harmonic transition-state theory on RPBE//rev-vdW-DF2 run on the reaction Ru(EtCp)* → Ru(cyclo[C(CH2CH2)CHCHCHCH])* + H* on Ru(10-11) finished: log10 of the forward rate coefficient in s⁻¹ at 200 °C = 4.8, log10 of the forward rate coefficient in s⁻¹ at 300 °C = 6.1, log10 of the forward rate coefficient in s⁻¹ at 400 °C = 7.0, log10 kb (s⁻¹ per site, unit coverages) at 300 °C = 6.9
harmonic transition-state theory on rev-vdW-DF2 run on the reaction CHCOH* → COH* + CH* on Rh(111) (remark: this method missed its lab check on barriers; no saddle, as the path falls straight to the products) finished: log10 of the forward rate coefficient in s⁻¹ at 200 °C = 8.3, log10 of the forward rate coefficient in s⁻¹ at 300 °C = 9.1, log10 of the forward rate coefficient in s⁻¹ at 400 °C = 9.6, log10 kb (s⁻¹ per site, unit coverages) at 300 °C = 3.0, log10 of the reactive sticking coefficient at 300 °C = 0.0
harmonic transition-state theory on r2SCAN+rVV10//rev-vdW-DF2 run on the reaction Al(CH2CHCH2)(C2H5)2* → Al(C2H5)2* + CH2CHCH2* on Al/Rh-terminated RhAl(110) (remark: the same calculation in rev-vdW-DF2 missed its lab check on barriers) finished: log10 of the forward rate coefficient in s⁻¹ at 200 °C = 11.2, log10 of the forward rate coefficient in s⁻¹ at 300 °C = 11.5, log10 of the forward rate coefficient in s⁻¹ at 400 °C = 11.8, log10 kb (s⁻¹ per site, unit coverages) at 300 °C = 7.5, log10 of the reactive sticking coefficient at 300 °C = 0.0
harmonic transition-state theory on r2SCAN+rVV10//rev-vdW-DF2 run on hydrogen loss from adsorbed SiH₂F₂ (SiH₂F₂* → SiHF₂* + H*) on the Mo/Si-terminated (110) slab of tetragonal MoSi₂ (remark: the same calculation in rev-vdW-DF2 missed its lab check on barriers; it probably has a faster way to split) finished: log10 of the forward rate coefficient in s⁻¹ at 200 °C = 12.1, log10 of the forward rate coefficient in s⁻¹ at 300 °C = 12.4, log10 of the forward rate coefficient in s⁻¹ at 400 °C = 12.6, log10 kb (s⁻¹ per site, unit coverages) at 300 °C = 13.1, log10 of the reactive sticking coefficient at 300 °C = 0.0
harmonic transition-state theory on rev-vdW-DF2 run on the reaction Zn(C2H5)* → Zn* + C2H5* on Ir(111) (remark: this method missed its lab check on barriers; no saddle, as the path falls straight to the products) finished: log10 of the forward rate coefficient in s⁻¹ at 200 °C = 9.4, log10 of the forward rate coefficient in s⁻¹ at 300 °C = 9.7, log10 of the forward rate coefficient in s⁻¹ at 400 °C = 9.8, log10 kb (s⁻¹ per site, unit coverages) at 300 °C = 8.8
harmonic transition-state theory on RPBE//rev-vdW-DF2 run on the reaction Mo((CH3)3CN)(N(CH3)2)* → Mo((CH3)3CN)* + N(CH3)2* on Mo(110) finished: log10 of the forward rate coefficient in s⁻¹ at 200 °C = 5.7, log10 of the forward rate coefficient in s⁻¹ at 300 °C = 7.0, log10 of the forward rate coefficient in s⁻¹ at 400 °C = 7.9
harmonic transition-state theory on r2SCAN+rVV10//rev-vdW-DF2 run on reaction TiCpCl3* + H* → TiCl3* + CpH* on Al-terminated γ-TiAl(110) (remark: the same calculation in rev-vdW-DF2 missed its lab check on barriers; the energy of spin polarization is rev-vdW-DF2's; the path may rise further; only an estimate, as no saddle converged; the slab's lower magnetic state isn't used) finished: base-10 logarithm of the per-site forward rate constant in s⁻¹ at 200 °C and unit coverages = 2.2, base-10 logarithm of the per-site forward rate constant in s⁻¹ at 300 °C and unit coverages = 3.9, base-10 logarithm of the per-site forward rate constant in s⁻¹ at 400 °C and unit coverages = 5.1, log10 kb (s⁻¹ per site, unit coverages) at 300 °C = 7.4
harmonic transition-state theory on r2SCAN+rVV10//rev-vdW-DF2 run on decomposition of adsorbed CH₃CH(CH₃)NCHCHNC(CH₂)CH₃ to adsorbed CH₃CH(CH₃)NCHCHN and adsorbed CH₃CCH₂ on Ni/Si-terminated NiSi(111) (remark: the same calculation in rev-vdW-DF2 missed its lab check on barriers) finished: log10 of the forward rate coefficient in s⁻¹ at 200 °C = -0.6, log10 of the forward rate coefficient in s⁻¹ at 300 °C = 1.9, log10 of the forward rate coefficient in s⁻¹ at 400 °C = 3.7, log10 kb (s⁻¹ per site, unit coverages) at 300 °C = -2.8, log10 of the reactive sticking coefficient at 300 °C = 0.0
harmonic transition-state theory on optB88-vdW//rev-vdW-DF2 run on dissociation of adsorbed SiBrCH₃ into SiCH₃* and Br* on Si-terminated TaSi₂(101̄2) (remark: the same calculation in rev-vdW-DF2 missed its lab check on barriers) finished: log10 of the forward rate coefficient in s⁻¹ at 200 °C = 10.7, log10 of the forward rate coefficient in s⁻¹ at 300 °C = 11.0, log10 of the forward rate coefficient in s⁻¹ at 400 °C = 11.3, log10 kb (s⁻¹ per site, unit coverages) at 300 °C = 5.2
harmonic transition-state theory on optB88-vdW//rev-vdW-DF2 run on reaction ZrI3* → ZrI2* + I* on Si-terminated ZrSi2(021) (axes c < a < b) (remark: the same calculation in rev-vdW-DF2 missed its lab check on barriers) finished: log10 of the forward rate coefficient in s⁻¹ at 200 °C = 7.6, log10 of the forward rate coefficient in s⁻¹ at 300 °C = 8.4, log10 of the forward rate coefficient in s⁻¹ at 400 °C = 9.0, log10 kb (s⁻¹ per site, unit coverages) at 300 °C = 7.4
harmonic transition-state theory on optB88-vdW//rev-vdW-DF2 run on splitting of CHCCHCHC* into co-products CCHCHC* and CH* on the (110) face of tungsten (remark: the same calculation in rev-vdW-DF2 missed its lab check on barriers) finished: log10 of the forward rate coefficient in s⁻¹ at 200 °C = 4.0, log10 of the forward rate coefficient in s⁻¹ at 300 °C = 5.7, log10 of the forward rate coefficient in s⁻¹ at 400 °C = 6.9, log10 kb (s⁻¹ per site, unit coverages) at 300 °C = 1.7
harmonic transition-state theory on optB88-vdW//rev-vdW-DF2 run on the reaction CH3CH(CH3)NCHCNC(CH3)CH3* → CH3CH(CH3)NCHCNC(CH2)CH3* + H* on Si-terminated NiSi2(111) (remark: the same calculation in rev-vdW-DF2 missed its lab check on barriers) finished: log10 of the forward rate coefficient in s⁻¹ at 200 °C = 6.6, log10 of the forward rate coefficient in s⁻¹ at 300 °C = 7.9, log10 of the forward rate coefficient in s⁻¹ at 400 °C = 8.8, log10 kb (s⁻¹ per site, unit coverages) at 300 °C = 5.6
harmonic transition-state theory on optB88-vdW//rev-vdW-DF2 run on reaction of Al(CH₃CH(CH₂)CH₃)2* with TaF₅* to form Al(CH₃CH(CH₂)CH₃)2F* and TaF₄* on Al-terminated Al₃Ta(110) (remark: the same calculation in rev-vdW-DF2 missed its lab check on barriers) finished: base-10 logarithm of the per-site forward rate constant in s⁻¹ at 200 °C and unit coverages = 12.3, base-10 logarithm of the per-site forward rate constant in s⁻¹ at 300 °C and unit coverages = 12.3, base-10 logarithm of the per-site forward rate constant in s⁻¹ at 400 °C and unit coverages = 12.3, log10 kb (s⁻¹ per site, unit coverages) at 300 °C = 5.6
harmonic transition-state theory on r2SCAN+rVV10//rev-vdW-DF2 run on SiClCH₂CHCH₂* → SiCH₂CHCH₂* + Cl* on Co/Si-terminated CoSi(100) (remark: the same calculation in rev-vdW-DF2 missed its lab check on barriers; close to its periodic image, so may depend on the cell's size; the slab's lower magnetic state isn't used) finished: log10 of the forward rate coefficient in s⁻¹ at 200 °C = 8.5, log10 of the forward rate coefficient in s⁻¹ at 300 °C = 9.3, log10 of the forward rate coefficient in s⁻¹ at 400 °C = 9.9, log10 kb (s⁻¹ per site, unit coverages) at 300 °C = 11.9
harmonic transition-state theory on optB88-vdW//rev-vdW-DF2 run on SiClOH(a) → OH(a) + SiCl(a) at the Si-terminated WSi₂(112) surface, tetragonal polymorph (remark: the same calculation in rev-vdW-DF2 missed its lab check on barriers) finished: log10 of the forward rate coefficient in s⁻¹ at 200 °C = 8.0, log10 of the forward rate coefficient in s⁻¹ at 300 °C = 8.7, log10 of the forward rate coefficient in s⁻¹ at 400 °C = 9.3
harmonic transition-state theory on optB88-vdW//rev-vdW-DF2 run on reaction N2* → 2 N* on Si/Ti-terminated C54-TiSi2(131) (axes a < b < c) (remark: the same calculation in rev-vdW-DF2 missed its lab check on barriers) finished: log10 of the forward rate coefficient in s⁻¹ at 200 °C = 6.5, log10 of the forward rate coefficient in s⁻¹ at 300 °C = 7.6, log10 of the forward rate coefficient in s⁻¹ at 400 °C = 8.4, log10 kb (s⁻¹ per site, unit coverages) at 300 °C = -14.1, log10 of the reactive sticking coefficient at 300 °C = -1.8
harmonic transition-state theory on rev-vdW-DF2 run on conversion of adsorbed Mo(NH₂)I to adsorbed Mo(HI)(NH) on Mo/N-terminated β-Mo₂N(001) (remark: this method missed its lab check on barriers; the program warned about an electronic state; a lower path, on which other bonds change too, may exist; the barrier may be too low, as DFT didn't follow the whole path) finished: log10 of the forward rate coefficient in s⁻¹ at 200 °C = -19.9, log10 of the forward rate coefficient in s⁻¹ at 300 °C = -14.1, log10 of the forward rate coefficient in s⁻¹ at 400 °C = -10.0
harmonic transition-state theory on rev-vdW-DF2 run on the reaction Al(iPr-amd)(C2H5)2* → Al(iPr-amd)(C2H5)* + C2H5* on Al/Co-terminated CoAl(110), iPr-amd: N,N'-diisopropylacetamidinate (remark: this method missed its lab check on barriers; the saddle has no imaginary mode on a rigid slab) finished: log10 of the forward rate coefficient in s⁻¹ at 200 °C = 8.7, log10 of the forward rate coefficient in s⁻¹ at 300 °C = 9.2, log10 of the forward rate coefficient in s⁻¹ at 400 °C = 9.5, log10 kb (s⁻¹ per site, unit coverages) at 300 °C = 1.0, log10 of the reactive sticking coefficient at 300 °C = -0.2
harmonic transition-state theory on r2SCAN+rVV10//rev-vdW-DF2 run on elementary step AlCl* → Al* + Cl* on the Al-terminated (110) surface of Al₃Ti (remark: the same calculation in rev-vdW-DF2 missed its lab check on barriers) finished: log10 of the forward rate coefficient in s⁻¹ at 200 °C = 3.6, log10 of the forward rate coefficient in s⁻¹ at 300 °C = 5.2, log10 of the forward rate coefficient in s⁻¹ at 400 °C = 6.3, log10 kb (s⁻¹ per site, unit coverages) at 300 °C = 8.4, log10 of the reactive sticking coefficient at 300 °C = 0.0
harmonic transition-state theory on RPBE//rev-vdW-DF2 run on Ti(NH)I* → Ti(NH)* + I* on N/Ti-terminated TiN(100) finished: log10 of the forward rate coefficient in s⁻¹ at 200 °C = -1.6, log10 of the forward rate coefficient in s⁻¹ at 300 °C = 0.9, log10 of the forward rate coefficient in s⁻¹ at 400 °C = 2.6, log10 kb (s⁻¹ per site, unit coverages) at 300 °C = 11.5
harmonic transition-state theory on RPBE//rev-vdW-DF2 run on reaction Ru(C6H6)(chd)* → Ru(cyclo[CH2CHCHCHCHCH])(C6H6)* + H* on Al-terminated RuAl(100), chd: 1,3-cyclohexadiene (remark: the barrier may be too low, as DFT didn't follow the whole path; the reactant is unbound in this method, so this means little) finished: log10 of the forward rate coefficient in s⁻¹ at 200 °C = 1.4, log10 of the forward rate coefficient in s⁻¹ at 300 °C = 3.2, log10 of the forward rate coefficient in s⁻¹ at 400 °C = 4.5
harmonic transition-state theory on r2SCAN+rVV10//rev-vdW-DF2 run on CH₃CH₂CH₂CH* → CH₃CH₂CH₂C* + H* on Al/Ir-terminated IrAl(110) (remark: the same calculation in rev-vdW-DF2 missed its lab check on barriers) finished: log10 of the forward rate coefficient in s⁻¹ at 200 °C = 7.7, log10 of the forward rate coefficient in s⁻¹ at 300 °C = 8.7, log10 of the forward rate coefficient in s⁻¹ at 400 °C = 9.4, log10 kb (s⁻¹ per site, unit coverages) at 300 °C = 1.8
harmonic transition-state theory on optB88-vdW//rev-vdW-DF2 run on surface reaction C₂H₅(ads) + O(ads) → CH₃CH(ads) + OH(ads) on Co(0001) (remark: the same calculation in rev-vdW-DF2 missed its lab check on barriers) finished: base-10 logarithm of the per-site forward rate constant in s⁻¹ at 200 °C and unit coverages = 1.8, base-10 logarithm of the per-site forward rate constant in s⁻¹ at 300 °C and unit coverages = 3.8, base-10 logarithm of the per-site forward rate constant in s⁻¹ at 400 °C and unit coverages = 5.2, log10 kb (s⁻¹ per site, unit coverages) at 300 °C = 4.3
harmonic transition-state theory on RPBE//rev-vdW-DF2 run on the reaction CH3NH* → CH2NH* + H* on Si/Ti-terminated Ti5Si3(0001) (remark: its magnetic state may differ from rev-vdW-DF2's; the program warned about an electronic state) finished: log10 of the forward rate coefficient in s⁻¹ at 200 °C = 4.5, log10 of the forward rate coefficient in s⁻¹ at 300 °C = 5.9, log10 of the forward rate coefficient in s⁻¹ at 400 °C = 6.9, log10 kb (s⁻¹ per site, unit coverages) at 300 °C = -0.7
harmonic transition-state theory on r2SCAN+rVV10//rev-vdW-DF2 run on the reaction Al(CH3CH(CH2)CH3)2* → Al(CH3CH(CH2)CH3)* + CH3CH(CH2)CH3* on Al/Sc-terminated Al3Sc(111) (remark: the same calculation in rev-vdW-DF2 missed its lab check on barriers) finished: log10 of the forward rate coefficient in s⁻¹ at 200 °C = 4.6, log10 of the forward rate coefficient in s⁻¹ at 300 °C = 6.0, log10 of the forward rate coefficient in s⁻¹ at 400 °C = 7.1, log10 kb (s⁻¹ per site, unit coverages) at 300 °C = 5.9
harmonic transition-state theory on optB88-vdW//rev-vdW-DF2 run on reaction Cu(hfac)* + H* → Cu* + Hhfac* on Cu(111), Hhfac: hexafluoroacetylacetone (enol), hfac: hexafluoroacetylacetonate (remark: the same calculation in rev-vdW-DF2 missed its lab check on barriers; the saddle has no imaginary mode on a rigid slab; the saddle is only one stage's, and another may be higher; DFT didn't follow the whole path) finished: base-10 logarithm of the per-site forward rate constant in s⁻¹ at 200 °C and unit coverages = -0.9, base-10 logarithm of the per-site forward rate constant in s⁻¹ at 300 °C and unit coverages = 1.4, base-10 logarithm of the per-site forward rate constant in s⁻¹ at 400 °C and unit coverages = 3.0, log10 kb (s⁻¹ per site, unit coverages) at 300 °C = 7.8